First-principles data

At the ωB97M-V/SMD//B3LYP-D4 level, the aqueous cleavage of the Sn-O bond of Sn(OH)3-OGa(OH)2(H2O) (a cluster model of an oxide of In, Ga, Zn or Sn, such as IGZO or ITO) by H3PO4 (3 further explicit waters, etchant at 1 mol/L, a path on which the metal first binds the new group) (remark: this method missed its lab check; the change with temperature is unreliable; a lower path may exist; the metal has fewer neighbors than in many solids, so may react far more easily than its film; the metal may hold too few waters; ωB97M-V's barriers on metals are below measured ones; forms with a further bridge, which can be much lower, were left out) shows a Gibbs energy of activation at 80 °C taken as the largest increase from the reactants or any preceding minimum of 69.8 kJ mol⁻¹, a log10 of the Eyring rate constant per bond (s⁻¹) at 80 °C and 1 M etchant of 2.5, a Gibbs energy of activation at 160 °C taken as the largest increase from the reactants or any preceding minimum of 72.2 kJ mol⁻¹ and a log10 of the Eyring rate constant per bond (s⁻¹) at 160 °C and 1 M etchant of 4.2.
According to PBEsol + harmonic transition-state theory on rescaled r2SCAN geometries and vibrations, C migration by the interstitial mechanism in WSi2 [I4/mmm] (in the fastest direction, within the (001) plane, under 1 bar each of CH4 and H2, as if the solution stayed dilute and no compound formed) (remark: not checked against measurements) has a log₁₀ of the permeability Φ (atoms m⁻¹ s⁻¹) at 100 °C of -57.8, a log₁₀ of the permeability Φ (atoms m⁻¹ s⁻¹) at 400 °C of -19.7 and a log₁₀ of the permeability Φ (atoms m⁻¹ s⁻¹) at 800 °C of -1.7.
At the ωB97X-D3(BJ) level, the gas-phase ligand exchange Rh(hfac)(CO)2 + SiH2Cl2 → RhCl(CO)2 + SiH2ClOC(CF3)(CHC(CF3)(O)) (hfac: hexafluoroacetylacetonate) shows a Rh–O interatomic distance for the bond that reacts in the first reactant of 2.05 Å, a first-reactant Mayer bond order for the Rh–O bond that undergoes reaction of 0.74, an atomic charge of Rh in the first reactant from Hirshfeld population analysis of 0.25 e, a R_Si–Cl (reacting bond in reactant 2) of 2.04 Å, a Si–Cl Mayer bond order in the second reactant (reacting bond) of 1.18 and a Hirshfeld partial charge on the Si atom of the second reactant of 0.35 e.
According to rev-vdW-DF2, NH$_{3}$* + F* → NH$_{2}$* + HF* on RuAl(110) (Al/Ru termination) has a breaking N-H bond distance at the TS of 1.55 Å, a TS H···F distance (bond formation) of 1.03 Å, a TS imaginary mode frequency with a frozen slab (absolute value) of 121 cm⁻¹, a net adsorbate charge at the transition state from Bader analysis of -0.73 e and a zero-point energy correction to the forward activation energy of -0.10 eV.
According to PBEsol on r2SCAN+rVV10 geometries, perovskite SrZrO3 with 1 Al for Zr and 1 F for O in 8 formula units (lowest arrangement found, stress-free, space group P1, pseudocubic axes a ≤ b ≤ c) (remark: not checked against measurements) has an average BEC of Al along a of 3.76 e, an average Z*$_{bb}$(Al) of 3.80 e, a mean Z*$_{cc}$(Al) of 3.24 e, an average BEC of O along a of -2.74 e, an average Z*$_{bb}$(O) of -2.74 e and a mean Z*$_{cc}$(O) of -2.65 e.
At the binary-encounter-Bethe (BEB) theory on G0W0 levels//ωB97X-D3(BJ) level, gaseous Ir(OMe)3 (name: trimethoxoiridium) (remark: not checked against measurements) shows a peak electron-impact total ionization cross section (TICS) of 22.0 Å² and an electron energy at the peak of the ionisation cross section of 78 eV.
At the PBEsol on HSE06 geometries level, the Ti–La complex (TiHf–LaZr) in HfZrO$_{4}$ [Pc] (polar orthorhombic phase, Hf and Zr in alternate (001) planes, charge 0, spin 1/2, about C1 symmetry, nucleus: La with 8 O at 2.31 to 2.82 Å, part of the defect, 4.44 Å from the atom with the most spin) (remark: a lower, rearranged state exists) shows a spin-up minus spin-down electron count in the atom's Voronoi cell of 0.021 electrons.
At the r2SCAN meta-GGA level, a Cl-on-O substitution (ClO) in monoclinic ZrO$_{2}$ [P2$_{1}$/c] (net charge +3, at the O lattice position having 3 Zr atoms 2.05 to 2.16 Å away) (remark: such values missed their lab check, which had only other elements; metastable, as the same atoms form a lower defect) shows an initial-state chemical shift of the zirconium 3d binding energy for one atom 2.3 Å from the centre of the defect, referenced to the perfect lattice of 0.76 eV, an initial-state chemical shift of the zirconium 3d binding energy for one atom 2.5 Å from the centre of the defect, referenced to the perfect lattice of 0.70 eV, an initial-state chemical shift of the zirconium 3d binding energy for one atom 2.8 Å from the centre of the defect, referenced to the perfect lattice of 0.66 eV and an initial-state chemical shift of the zirconium 3d binding energy for one atom 3.2 Å from the centre of the defect, referenced to the perfect lattice of 0.70 eV.
According to HSE06 on r2SCAN geometries, an O atom (bonded to 1 Ga and 3 Zn at 1.89 to 2.12 Å) in amorphous GaZnO_x (Ga/Zn = 2/1) (quenched structure 3, no defects) (remark: such values missed their lab check; a learned potential made the glass) has a ¹⁷O C_Q of -1.62 MHz.
At the r2SCAN on r2SCAN+rVV10 geometries level, one Ne atom in amorphous LaAlO$_{3}$ network (at one cell's bottleneck, in a ring of 2 Al, 2 La and 4 O atoms, centred 1.15 Å from the nearest atom of the undisturbed glass, closest contact Ne to O 2.33 Å) (remark: not checked against measurements; a learned potential made the glass; bonds of the glass change; the top is approximate, as no saddle converged) shows an activation energy for permeation, from the gas phase to the top of the easiest path through the glass of 1.95 eV and an overall diffusion barrier along the optimal minimum-energy path (MEP) through the glass, referenced to the lowest-energy site of 1.47 eV.
According to HSE06 hybrid DFT, polar o-phase Hf$_{0.5}$Zr$_{0.5}$O$_{2}$ (Pca2_1) doped with Ca on 3.12% of cation sites, with 1.56% of the O sites vacant for charge compensation and a further 1.56% vacant uncompensated (0 GPa, Zr$_{16}$Hf$_{15}$CaO$_{62}$ quasirandom supercell, single configuration, single domain, 1-axis on the long axis, 3-axis on the polarization vector as defined from cubic fluorite) (remark: not checked against measurements) has a piezoelectric strain constant d$_{33}$ of -1.0 pm/V, a piezoelectric strain constant d$_{31}$ of -2.5 pm/V, a piezoelectric strain constant d$_{32}$ of -1.7 pm/V, a piezoelectric strain constant d$_{15}$ of -0.3 pm/V, a piezoelectric strain constant d$_{24}$ of 8.9 pm/V and a substrate-clamped piezoelectric response d33,f along c of -2.21 pm/V.
According to DD-r2SCAN, the vacancy–S complex (VGe–SGe) in Ge (total magnetic moment 0 μB for q = 0 and 1 μB for q = -1) (remark: the spin is unsure; depends on the cell's size; such values missed their lab check) has a photoluminescence linewidth at 0 K for recombination of a conduction-band electron with the defect in charge state 0 of 0.06 eV and a full width at half maximum of the emission band at 0 K for hole capture at charge -1 of 0.04 eV.
At the HSE06 on r2SCAN geometries level, an O atom (bonded to 4 In at 2.07 to 2.17 Å) in amorphous form of In$_{2}$O$_{3}$ (quenched structure 5, no defects) (remark: such values missed their lab check; a learned potential made the glass) shows a ¹⁷O C_Q of 2.29 MHz.
At the TASK level, interstitial O near the a-HfO$_{2}$/a-In$_{2}$O$_{3}$ interface (2.3 Å deep in the a-In$_{2}$O$_{3}$ layer measured from interface 2, with bonds to 1 In and 1 O when charged +2, and to 3 In when charged -2) (remark: one site in one model; the glass itself may hold the carrier; the defect moves or rebonds away from this site; not converged with the cell's size; its depth differs with its charge; the same calculation in HSE06 missed its lab check) shows a 0/-2 CTL referenced to the VBM of amorphous In$_{2}$O$_{3}$ of 1.25 eV.
According to DD-r2SCAN + one-dimensional multiphonon theory with HSE06 coupling, an As-on-Al substitution (AsAl) in AlN (total magnetic moment 1 μB for q = -1 and 0 μB for q = -2) (remark: one charge is never the lowest (negative U); such values missed their lab check badly, and real capture can be far faster) has an electron-capture cross section of the -1 charge state at 300 K, direct multiphonon process of 1.3e-18 cm².
According to PBEsol on r2SCAN geometries, a Zn interstitial (Zn$_\text{i}$) in tetragonal Ti$_{2}$CN [I4$_{1}$/amd] (alloy with an ordered atomic arrangement) (remark: not checked against measurements) has a dissolution energy of Zn, referenced to bulk Zn of 7.98 eV.
At the GGA-PBEsol level, the band of the bend of GeH bonded to Ge and two Si (2 modes per cell) at the reacting site before the step O-H* + MoO2Cl2 → O-MoO2Cl* + HCl on Si0.5Ge0.5(100), with OH on each dimer's Si and H on its Ge, on alternate sides of the row (1.2 nm² cell) (remark: not checked against measurements; one random arrangement of the alloy) shows an IR band intensity per simulation cell (electric field along the surface normal) of 0.4 km/mol.
According to RPBE//rev-vdW-DF2, RuCl2(CO)3* → RuCl2(CO)2* + CO* on Ru(0001) precovered with 3.9 Cl atoms/nm² (surface cell area 1.02 nm²) (remark: the saddle has no imaginary mode on a rigid slab; the layer rearranges into a higher form than its reference, and a lower one may exist) has a difference in gas-referenced transition-state energy between the covered and clean surfaces (covered − clean) of 1.20 eV.
At the harmonic transition-state theory on RPBE//rev-vdW-DF2 level, the reaction SiHI2* → SiI2* + H* on Si-terminated Mo3Si(110) precovered with 11.8 Si per nm² (1.35 nm² cell) shows a log10 of the forward rate coefficient in s⁻¹ at 200 °C of 5.7, a log10 of the forward rate coefficient in s⁻¹ at 300 °C of 6.9 and a log10 of the forward rate coefficient in s⁻¹ at 400 °C of 7.8.
At the LAK on r2SCAN geometries level, an In atom (bonded to 5 O; to 4 O without the defect; 3.56 Å from the defect) at interstitial H (charge +1; as a hydroxyl; nearest metals Ga at 2.4 Å, Ga at 2.6 Å, In at 2.8 Å, In at 3.1 Å and Zn at 3.3 Å) in low-density amorphous structure of InGaZnO$_{4}$ at 5.24 grams per cubic centimetre (remark: such values missed their lab check, which had only other elements; a learned potential made the glass; includes a lasting rearrangement of the glass) shows a nuclear quadrupole interaction constant C_Q(¹¹⁵In) of 367 MHz.
At the HSE06 hybrid DFT level, Zn on Ga's site next to Zr on Ga's site in beta-Ga2O3 [C2/m] (in its lowest form at each charge) (remark: not checked against measurements) shows a trace of the relaxation volume tensor for q = +1, E$_{F}$ at the VBM of 12.2 Å^3 and a charge-state +1 relaxation volume, Fermi level pinned to the conduction band edge of 19.6 Å^3.
According to r2SCAN-D4//ωB97X-D3(BJ), the gas-phase oxidative addition WCp2 + HF → WHCp2F (remark: the same calculation in ωB97M-V missed its lab check on activation energies; strong spin-orbit coupling is left out) has an activation enthalpy ΔH‡ at 298 K for the triplet pathway from isolated reactants of 37.3 kJ mol⁻¹.
At the PBEsol on r2SCAN geometries level, Be migration by the vacancy mechanism in Ti3SiC2 [P63/mmc] (on Si's site, paired with a vacancy of Si) (remark: not checked against measurements) shows an impurity–vacancy binding energy (positive if attractive) of 0.00 eV.
According to r2SCAN+rVV10, N(SiH3)3/bare GaN(10$\bar{1}$0) (adsorbed without dissociation, 1.01/nm²) (remark: at best metastable, as a reacted form is lower in r2SCAN+rVV10) has a substrate deformation energy E$_{def}$,sub of 0.07 eV, an energy cost of distorting the adsorbate from its free geometry to its adsorbed geometry of 0.16 eV, an interaction energy between the deformed adsorbate and the deformed surface of -1.39 eV and a ΔE$_{c}$,nl on adsorption (nonlocal dispersion term) of -0.47 eV.
At the r2SCAN meta-GGA level, a Be-on-Al substitution (BeAl) in Y$_{3}$Al$_{5}$O$_{12}$ garnet (substitutional on Wyckoff letter d (multiplicity 24), surrounded by 4 oxygen atoms averaging 1.77 Å away) (remark: this charge state isn't settled) shows a Bader charge on Be for defect charge state q = +2 of 1.75 e and a Bader charge on Be for defect charge state q = -1 of 1.76 e.
At the HSE06 on r2SCAN geometries level, a 3C-SiC crystal (F-43m) with 1.5×10²¹ oxygen atoms per cubic centimeter incorporated on 3.12% of its silicon sites (ordered neutral dopants, lattice constants fixed at pristine r2SCAN values, dopant site symmetry mm2, SOC neglected) (remark: not checked against measurements) shows a shift of the valence band maximum on doping, referenced to the host atomic cores of -0.011 eV, a spectral weight retained by the valence band edge of 88 %, an atom-projected weight of O at the valence band edge E$_{V}$ of 4.2 %, an E$_{v}$(minority spin) − E$_{v}$(majority spin) of 0.049 eV, a ΔE$_{CBM}$ (doped minus undoped, host cores aligned) of 0.203 eV and a band-unfolding weight of the CBM state of 92 %.
According to r2SCAN + transition-state theory, hydrogen interstitial (H_i) in amorphous In-Zn oxide with In:Zn = 2:1 (168-atom supercell, sample 3) (remark: a learned potential made the glass; the activation energy is too high, to judge by measurements) has a lg(D / cm² s⁻¹) at 200 °C for q = +1 of -18.1 and a lg(D / cm² s⁻¹) at 300 °C for q = +1 of -15.2.
At the ωB97M-V/C-PCM//B3LYP-D4 level, the aqueous oxidation of the Si-Si bond of Si(OH)3-SiH2PH2 (a cluster model of phosphorus-doped silicon) by HO2⁻ (3 further explicit waters, etchant at 1 mol/L, multistep oxidation) (remark: this method missed its lab check) shows a ΔG$_{RC}$ relative to isolated reactants (T = 25 °C) of -20.4 kJ mol⁻¹, a free energy of the Si–O bond-forming transition state TS1 relative to the isolated reactants at 25 °C of 9.0 kJ mol⁻¹, a ΔG of the adduct intermediate with respect to the separate reactants at 25 °C of -8.7 kJ mol⁻¹, a Gibbs energy at 25 °C of the second activated complex (formation of Si–O, scission of Si–Si and O–O, transfer of hydrogen) taking the separated reactants as zero of 15.0 kJ mol⁻¹ and a G(product complex) − G(separated reactants) at 25 °C of -566.8 kJ mol⁻¹.
According to r2SCAN meta-GGA, an extra Be atom in fluorosilicate glass (SiOF) with 7% F (charge 0, mean over cells) (remark: the glass is a bond-switching model) has a Bader charge of Be in the initial state of the migration of 1.77 e, a M$_{tot}$ (initial state of migration) of 0.0 μB, a distance from Be to its nearest atom at the start of migration of 1.43 Å and a host strain energy at the start of the migration path of 9.94 eV.
At the r2SCAN-D4/SMD//B3LYP-D4 level, aqueous-phase Hf–O bond breaking by the HF$_{2}$⁻ anion in hafnium silicate modeled by the Hf(OH)$_{3}$-OSi(OH)$_{3}$ cluster (3 extra explicit H2O, [etchant] = 1 M, incoming ligand coordinates to the metal first) (remark: this method missed its lab check; includes the metal's uptake of water; the metal may hold too few waters; forms with a further bridge, which can be much lower, were left out) shows a Gibbs free energy change ΔG on going from the separated reactants to the second TS (Hf–F bond formation) at 25 °C of -66.9 kJ mol⁻¹.
At the r2SCAN meta-GGA level, Ag migration by the vacancy mechanism in Ta2AlC [P63/mmc] (on Al's site, paired with a vacancy of Al) (remark: not checked against measurements; activation energies built on it missed their lab check) shows an E$_{m}$ in the (001) plane of 0.67 eV and an energy of the highest solute–vacancy exchange transition state above the lowest-energy solute–vacancy pair of 0.59 eV.
According to DD-PBE0 on HSE06 geometries, the H–Y complex (H$_\text{i}$–Y$_\text{Hf}$) in o-HfO$_{2}$ [Pca2$_{1}$] (charge +1, spin 1/2, about C1 symmetry, nucleus: O with 2 Hf at 2.10 to 2.15 Å, 1 O at 2.36 Å and 1 Y at 2.39 Å, with the most spin) (remark: the electron may be partly the host's own) has an isotropic hyperfine parameter a for ¹⁷O of -45.9 MHz, an electron–nuclear dipolar coupling constant T for ¹⁷O (A∥ = A$_{iso}$ + 2T) of -96.3 MHz, a C$_{Q}$(¹⁷O) of -10.5 MHz and a spin-up minus spin-down electron count in the atom's Voronoi cell of 0.619 electrons.